Computed values

r2SCAN meta-GGA predicts that V_O with added N near the a-La₂O₃/a-SiO₂ interface (1.8 angstroms inside the La₂O₃ (amorphous) from interface 1) (remark: one site in one model; a metastable level in HSE06; includes a wider rearrangement of the stack; the same calculation in HSE06 missed its lab check) has a transition level above valence band of amorphous La2O3 (+2/+1) of 1.37 eV and a transition level above valence band of amorphous La2O3 (+1/0) of 2.34 eV.